First-principles data

Crystal  System  Method  Remark  Shortest O–Zr bond length [angstrom]  Largest bond length d(O–Zr) [angstrom]  Distance from surface O to the bonded Hf atom of the adsorbate [angstrom]
clean (1̄11) face of ZrO₂ in the monoclinic phase  surface O atom (bonded to 3 Zr, and to Hf of the adsorbate; 0.8 Å below the adsorbate-free surface's top heavy atom) beside the adsorbed product of the step Hf(NMe2)3* → Hf(NMe2)2* + NMe2* (earlier: Hf(NMe2)4 dissociates at its bond to NMe2), surface coverage 0.75 nm⁻²  r2SCAN+rVV10  the product may have lower forms  2.18  2.33  2.17